Calculated properties

Q: What does DD-PBE0 give for one absorbed water molecule (undissociated or split into a hydroxyl pair) in an amorphous oxide with cation ratio In:Ga:Zn = 4:1:1 (at a site beside a void where it rests at charge 0 as two hydroxyls, with O bonded to Zn at 2.08 Å, In at 2.26 Å, In at 2.26 Å, and O bonded to In at 2.09 Å, In at 2.17 Å) (remark: a learned potential made the glass; not checked against measurements, and a related check on crystals missed; one site in one model)?
A: The energy difference ΔE (two hydroxyls minus intact molecule) is -0.46 eV.

Q: What does DFT (r2SCAN) give for RuAl(110) (CsCl prototype) with randomly placed, subsequently annealed N atoms at an areal density of 8.0 per nm² (mean of 2 samples, 101 Å² surface cell)?
A: The mean Al-N bond length between added atoms and substrate is 1.86 angstrom and the mean Ru-N bond length between added atoms and substrate is 2.03 angstrom.

Task: estimate the RPBE result for O-doped Al Σ5 (310)[001] symmetric tilt grain boundary (fcc) (one solute atom per 1.01 nm²) (remark: only its sign in r2SCAN was checked against measurements).
Answer: change in Griffith work of interfacial separation per solute atom (Rice-Wang, negative if embrittling), solute kept at the site where cleavage finds it -0.21 eV

Q: What does LAK give for LaOs4Sb12 (space group Im-3) (r2SCAN structure)?
A: The ρ₀λ product (constant mean free path approximation) is 37.7 ×10⁻¹⁶ Ω m².

Q: What does harmonic transition-state theory on RPBE//rev-vdW-DF2 give for the decomposition of surface-bound CCCHCCHO to surface-bound CCCHCCO and hydrogen adatom on Cu(111)?
A: The log₁₀ of the forward rate constant kf (s⁻¹) at 200 °C is 3.9, the log₁₀ of the forward rate constant kf (s⁻¹) at 300 °C is 5.6, the log₁₀ of the forward rate constant kf (s⁻¹) at 400 °C is 6.8 and the log10 of the reverse rate constant in s⁻¹ at 300 °C, per site at unit coverages is 6.9.

Q: What does HSE06 on r2SCAN geometries give for an H atom (neighbours Zn at 1.67 Å (which has 3 O), Zn at 2.05 Å (4 O), In at 2.15 Å (5 O); nearest O at 2.60 and 2.61 Å) at an O vacancy holding one H (charge 0; as H on metal; the missing O was bonded to 1 In, 1 Ga and 2 Zn; nearest metals Zn at 1.7 Å, Zn at 1.9 Å, Ga at 2.2 Å, In at 2.4 Å and Ga at 3.5 Å) in amorphous 1:4:1 indium-gallium-zinc oxide (remark: a learned potential made the glass; this form is never the stable one in HSE06)?
A: The l = 0 component of the spin population in the atom's PAW augmentation sphere is 0.001 electrons.

Task: estimate the transition-state theory on rev-vdW-DF2//r2SCAN+rVV10 result for dicarbonyl(methylcyclopentadienyl)(nitrosyl)molybdenum adsorbed on AlN(0001) with θ(NH2) = 0.75 and θ(NH3) = 0.25 per top-layer Al atom (1.00 nm² cell) (remark: not checked against measurements; the polar slab has an unscreened field).
Answer: log10 of the rate constant for non-dissociative desorption in s⁻¹ at 150 °C 11.9

Q: What does DD-PBE0 on HSE06 geometries give for technetium at a substitutional site in diamond cubic Si (charge +1, spin 1, about Td symmetry, nucleus: Si with 3 Si at 2.36 Å and 1 Tc at 2.42 Å, 2.42 Å from the atom with the most spin, mean of 4 alike) (remark: not fully relaxed)?
A: The N↑ − N↓ in the atom's Voronoi cell is -0.006 electrons.

Task: estimate the r2SCAN + SOC + Boltzmann transport with a constant mean free path result for Hf2NiP (space group P2_1/m) (r2SCAN structure, axes b < a < c) (remark: the same calculation in r2SCAN missed its lab check; a component's sign depends on the scattering that is assumed; so anisotropic that a polycrystal's value can lie far from the mean).
Answer: 295 K ordinary Hall coeff. (low field, avg. over directions, − for electrons, + for holes) 2.59 ×10⁻¹⁰ m³/C

Q: What does B2GP-PLYP-D3(BJ)//ωB97X-D3(BJ) give for the gas-phase ion-pair formation e⁻ + TiBr → Ti⁺ + Br⁻ + e⁻ (remark: not checked against measurements)?
A: The thermodynamic energy threshold E_thr at 0 K is 7.24 eV.

Task: estimate the r2SCAN+rVV10 result for Hf0.5Zr0.5O2 in the tetragonal P42/nmc structure with Ba replacing 3.12% of the cations, charge-balanced by vacancies on 1.56% of the O sites (clamped to the polar phase's (001) plane at -1% biaxial strain, in its own lowest orientation, one quasi-random Zr16Hf15BaO63 cell) (remark: the tetragonal cell is distorted, and is tetragonal only on average).
Answer: unit-cell volume per cation site 33.56 Å³ and average in-plane normal stress, (σ1 + σ2)/2, tension positive -2.4 GPa

Q: What does r2SCAN-D4/SMD//B3LYP-D4 with no outer waters and a literature proton hydration energy give for the aqueous equilibrium [Zn(NH3)2(H2O)4]²⁺ ⇌ [Zn(NH3)2(OH)(H2O)2]⁺ + H2O + H⁺ (remark: the same calculation in ωB97M-V/SMD missed its lab check; the method's mean absolute error on like measurements is 4.0 log units)?
A: The pK_a at 25 °C is 7.2.

Task: estimate the scalar-relativistic PBE0 result for the Mn–Ta pair (neutral atoms, isolated) (lowest electronic state found, relative to the separate atoms) (remark: not checked against measurements).
Answer: interatomic potential energy U(r) at r = 0.3 Å 10040.4 eV, interatomic potential energy U(r) at r = 0.35 Å 6669.2 eV, interatomic potential energy U(r) at r = 0.4 Å 4516.1 eV, interatomic potential energy U(r) at r = 0.45 Å 3133.9 eV, interatomic potential energy U(r) at r = 0.5 Å 2234.9 eV and interatomic potential energy U(r) at r = 0.6 Å 1202.6 eV

Task: estimate the rev-vdW-DF2//r2SCAN+rVV10 result for the reaction O-H* + HfCl4 → O-HfCl3* + HCl at a full inhibitor layer of trimethoxy(propyl)silane (bound by Si(nPr)(OMe)3 + H* → SiC5H13O2* + CH4O; 1.6 per nm²), less one molecule per cell, on amorphous Ta2O5 surface bearing 4.7 OH groups per nm² (1.27 nm² cell) (remark: not checked against measurements; one patch of a glass that a learned potential made; the slab has a lower form).
Answer: transition-state energy referenced to the reactants at infinite separation -0.97 eV, Ea from the adsorbed state 0.56 eV, ΔETS, inhibited minus uninhibited surface, each at its best site 0.16 eV and ΔEr for non-interacting reactants going to non-interacting products -1.39 eV

Q: What does r2SCAN+rVV10 give for a slab model of the orthorhombic Pca21 ZrO2 (101) surface (free-standing, 8 cation layers) (polar axis c, with 2 × (OH⁻ added on the positive face and H⁺ added on the negative face) per 37 Å² cell) (remark: not checked against measurements; it may have no barrier to the lower form; only metastable)?
A: The mean bond distance from O to its 2 nearest-neighbor cations at the surface the polarization points away from is 2.10 angstrom, the avg. O Bader charge (bound to 2 cations, negative polar face) is -1.35 e, the mean bond distance from O to its 3 nearest-neighbor cations at the surface the polarization points away from is 2.14 angstrom, the avg. O Bader charge (bound to 3 cations, negative polar face) is -1.31 e, the average M–(μ_2-OH) bond length at the P− surface is 2.23 angstrom and the average Bader charge of OH coordinated to 2 cations on the negatively polarized surface is -0.72 e.

Q: What does r2SCAN+rVV10 give for substitutional arsenic on the molybdenum site in 2H-MoTe2?
A: The nearest-neighbour As–Te distance, charge state -2 is 2.71 angstrom and the displacement of As from the lattice site in charge state -2 is 0.85 angstrom.

Task: estimate the HSE06 ΔSCF on r2SCAN geometries result for the complex formed by substitutional nitrogen on the oxygen site and substitutional tin on the zinc site in wurtzite OZn (charge +1, atom: O with 1 Sn at 2.00 Å and 3 Zn at 2.03 to 2.08 Å, 2.0 Å from the defect) (remark: such values missed their lab check).
Answer: O 1s core-level binding energy shift from the defect-free crystal 1.28 eV

Q: What does transition-state theory on rev-vdW-DF2//r2SCAN+rVV10 give for RuO4 adsorbed on a full inhibitor layer of 3-hexyne (bound by hexyne → C6H9* + ½ H2; 3.2 per nm²) on bare Ru(0001) surface (1.57 nm² cell) (remark: not checked against measurements; the adsorbed precursor is ionized, so this holds only at about one per cell; with estimated vibrations)?
A: The Arrhenius desorption activation energy of the intact molecule at 250 °C is 0.79 eV, the log10 of the rate constant for non-dissociative desorption in s⁻¹ at 150 °C is 6.0, the log10 of the rate constant for non-dissociative desorption in s⁻¹ at 250 °C is 7.8 and the log10 of the rate constant for non-dissociative desorption in s⁻¹ at 350 °C is 9.0.

Task: estimate the optB86b-vdW result for AbA-BcB-CbC-BcB-stacked 4-layer WS2 (sites lettered from the bottom, anions in capitals) (remark: not checked against measurements).
Answer: E_VBM − E_vac (top side) -5.366 eV and E_CBM − E_vac (top side) -4.224 eV

Task: estimate the PBEsol (partly with r2SCAN force constants) + T-matrix and Boltzmann transport result for substitutional molybdenum on the gallium site in wurtzite GaN (space group P6_3mc) (charge +3, no free-carrier scattering, averaged over directions) (remark: the same calculation in r2SCAN missed its lab check on dopants that give free carriers; the defect's scattering is probably a little low; from a small supercell, whose images affect the defect strongly).
Answer: lattice thermal conductivity κL (300 K, 1e17 defects/cm³) 224 W/mK, lattice thermal conductivity (LTC) with 1 × 10^18 defects/cm^3 at T = 300 K 219 W/mK, lattice thermal conductivity (LTC) with 1 × 10^19 defects/cm^3 at T = 300 K 190 W/mK, phonon thermal conductivity at 300 K and a defect density of 1 × 10²⁰ cm⁻³ 116 W/mK and kL (300 K, defect conc. 1e21 cm⁻³) 49.2 W/mK

Task: estimate the ωB97M-V//ωB97X-D3(BJ) result for gaseous SiH3(OPh) (name: (phenoxy)silane) (remark: not checked against measurements; the ion is at best metastable).
Answer: EA (adiabatic) -0.76 eV and VDE (anion) 1.29 eV

Q: What does hybrid DFT (HSE06) give for C on O's site in α-quartz SiO2 (space group P3221) (charge +1, spin 1/2, about C1 symmetry, nucleus: Si with 4 O at 1.59 to 1.64 Å, 4.24 Å from the atom with the most spin) (remark: this charge is never the stable one)?
A: The N↑ − N↓ in the atom's Voronoi cell is 0.003 electrons, the local s-channel spin population (PAW-sphere projection) is 0.001 electrons, the PAW-sphere p spin population of the atom is 0.002 electrons and the atomic d spin population ρd (PAW sphere) is 0.001 electrons.

Q: What does r2SCAN on r2SCAN+rVV10 geometries give for Lu in place of Ga at the 180° domain wall on (10-10) in wurtzite GaN (the zigzag inversion boundary IDB*, charge 0, one defect per 99 Å² of wall) (remark: not checked against measurements)?
A: The binding energy of the defect to the domain wall, positive for attraction is 0.086 eV and the magnitude of the defect energy difference between the two domains is 0.000 eV.

Q: What does DFT (LDA) give for 12.5% Ce-substituted polar orthorhombic HfO2 (space group Pca21), clustered dopant configuration (stress-free, Hf28Ce4O64 cell, uniform polarization reversal with the polar and spacer layers swapping roles) (remark: not checked against measurements)?
A: The energy of the switched state referenced to the as-built state, dopants staying on the same sites is 10.0 meV per formula unit and the Ps along c (ΔP/2) is 49.6 μC cm⁻².